Calculated properties

According to SevenNet-l3i5 (machine-learned potential), the (10-10) face of V2HfB6 [P6/mmm, hexagonal] (film 18.2 angstroms in thickness) has a specific surface energy of 2.8 J m-2.
According to PET-OMat-S (machine-learned potential), the (100) surface of W3Mo [I4/mmm] (8.9 Å film) has a specific surface energy of 3.1 J m-2.
At the MACE-MPA-0 (machine-learned potential) level, the (1 0 0) face of Ga2InAs2Sb [Imm2, orthorhombic] (film 6.3 angstroms in thickness) shows a specific surface energy of 0.4 J m-2.
At the PBEsol level, the (1 1 0) face of NiHfGe [F-43m, cubic] (film 6.1 angstroms in thickness) shows a specific surface energy of 2.4 J m-2.
At the PBEsol level, the (001) surface of MnPt3Cu [Cmcm] (3.9 Å film) (remark: not the ground state) shows a specific surface energy of 2.3 J m-2.
According to MACE-MPA-0 (machine-learned potential), the (11-20) face of BaGeOsO6 [P312, trigonal] (film 7.7 angstroms in thickness) has a specific surface energy of 0.5 J m-2.
According to MEAM (force field), the (1 1 0) face of NiCo3Mn4 [P4/mmm, tetragonal] (film 8.0 angstroms in thickness) has a specific surface energy of 1.5 J m-2.
According to HSE06, the (10-10) face of Zn3Ni2PtZr3 [P-62m, hexagonal] (film 18.0 angstroms in thickness) (remark: doubtful: it includes the strain energy of another functional's geometry) has a specific surface energy of 2.1 J m-2.
At the PBEsol level, the (110) surface of RuPt [P4/mmm] (11.4 Å film) shows a specific surface energy of 2.8 J m-2.
At the r2SCAN level, the (001) surface of Ca6Pt5Au [Immm] (22.0 Å film) shows a specific surface energy of 0.9 J m-2.
According to PBEsol, the (1 1 1) face of WNb [Fd-3m, cubic] (film 11.1 angstroms in thickness) has a specific surface energy of 3.2 J m-2.
At the HSE06 level, the (11-20) face of SnAlO3 [P-31m, trigonal] (film 5.0 angstroms in thickness) (remark: doubtful: it includes the strain energy of another functional's geometry) shows a specific surface energy of 1.0 J m-2.
At the r2SCAN level, the (1 1 0) face of Sc4PS4 [I4/m, tetragonal] (film 11.5 angstroms in thickness) shows a specific surface energy of 1.1 J m-2.
According to r2SCAN, the (1 1 0) face of V2Se3 [P-1, triclinic] (film 8.0 angstroms in thickness) (remark: not the ground state; doubtful) has a specific surface energy of 0.7 J m-2.
At the r²SCAN+SOC level, the (10-10) face of Al5Ag [P-3m1, trigonal] (film 5.0 angstroms in thickness) shows a specific surface energy of 0.9 J m-2.
At the r2SCAN level, the (100) surface of Cu2MnSiS4 [I-42m] (10.6 Å film) shows a specific surface energy of 1.0 J m-2.
At the vdW-DF-cx level, the (110) surface of HfTiSe4 [Imma] (10.3 Å film) (remark: doubtful: it includes the strain energy of another functional's geometry) shows a specific surface energy of 0.6 J m-2.
According to SevenNet-0 (machine-learned potential), the (1 1 0) face of Al3AuRu2 [P4/mmm, tetragonal] (film 8.7 angstroms in thickness) has a specific surface energy of 1.4 J m-2.
At the r2SCAN level, the (1 0 0) face of Ag2KPSe4 [I-42m, tetragonal] (film 3.4 angstroms in thickness) shows a specific surface energy of 0.2 J m-2.
According to SevenNet-l3i5 (machine-learned potential), the (1 1 0) face of CuAg4 [Pmmm, orthorhombic] (film 4.5 angstroms in thickness) has a specific surface energy of 0.8 J m-2.
According to PET-MAD-S 1.6 (machine-learned potential), the (1 0 0) face of dimagnesium tricarbide [C2/m, monoclinic] (film 14.0 angstroms in thickness) has a specific surface energy of 1.7 J m-2.
According to PBEsol, the (0 1 0) face of AlGa4AsSb4 [Cm, monoclinic] (film 6.4 angstroms in thickness) has a specific surface energy of 0.6 J m-2.
According to r²SCAN+SOC, the (0 1 0) face of WV2TiN2 [Imm2, orthorhombic] (film 8.4 angstroms in thickness) (remark: doubtful: it includes the strain energy of another functional's geometry) has a specific surface energy of 2.1 J m-2.
According to r²SCAN+D3(BJ), the (10-11) face of Y4SeS2 [R-3m, rhombohedral] (film 10.0 angstroms in thickness) has a specific surface energy of 1.3 J m-2.
According to r²SCAN+rVV10, the (0 0 1) face of Zn5AuNi6 [P2/m, monoclinic] (film 12.5 angstroms in thickness) (remark: doubtful: the cells may differ in a second way, such as a distortion that only some of them made, so their differences needn't come from the stated change) has a specific surface energy of 2.0 J m-2.
At the PET-MAD-S 1.6 (machine-learned potential) level, the (11-20) face of NbAlCN [P3m1, trigonal] (film 4.8 angstroms in thickness) shows a specific surface energy of 1.9 J m-2.
At the PBEsol level, the (0 1 0) face of CdAuKS2 [P2/c, monoclinic] (film 10.7 angstroms in thickness) shows a specific surface energy of 0.5 J m-2.
At the SG4 level, the (1 0 0) face of Ir2MoTi3 [Cmmm, orthorhombic] (film 8.7 angstroms in thickness) (remark: doubtful: it includes the strain energy of another functional's geometry) shows a specific surface energy of 2.8 J m-2.
According to HSE06, the (110) surface of MnCu2In [Fm-3m] (4.3 Å film) (remark: doubtful: it includes the strain energy of another functional's geometry) has a specific surface energy of 1.0 J m-2.
At the PBEsol level, the (1 0 0) face of In5Ti2 [P4/mbm, tetragonal] (film 5.0 angstroms in thickness) shows a specific surface energy of 1.3 J m-2.
At the HSE06 level, the (1 0 1) face of AlZn4Sc5 [P4/mmm, tetragonal] (film 13.0 angstroms in thickness) (remark: doubtful: it includes the strain energy of another functional's geometry) shows a specific surface energy of 1.6 J m-2.
At the HSE06 level, the (0001) face of palladium [R-3m, rhombohedral] (film 20.4 angstroms in thickness) (remark: doubtful: it includes the strain energy of another functional's geometry) shows a specific surface energy of 1.2 J m-2. Experiment gives Pd (fcc, Fm-3m) a mean surface energy of 2.1 J/m².